AlSc (Pm-3m), dissolved Bi, chemical potentials bounded by the elemental phases or spontaneous vacancy formation, competing compounds not considered / r2SCAN meta-GGA (remark: this method missed its lab check; may not be converged with the cell's size; this route is in doubt) / equilibrium activation energy for diffusion by the Sc vacancy mechanism, relative to its most stable site (Sc-rich limit) 4.46 eV / Q (V_Sc mechanism, equilibrium, Al-rich, from the most stable site) 1.50 eV